Simulation summary

formula, system, method, remark, quadrupole coupling C_Q of ¹⁷O [MHz], field-gradient asymmetry η
amorphous InGaZnO4 (cooled at 270 K/ps), "O atom (bonded to 3 In and 1 Zn; 3.67 Å from the defect) at interstitial H (charge +1; as a hydroxyl; nearest metals In at 2.6 Å, In at 2.7 Å, In at 2.8 Å, Ga at 2.8 Å and Zn at 2.9 Å)", r2SCAN, such values missed their lab check; a learned potential made the glass; includes a lasting rearrangement of the glass, 1.51, 0.40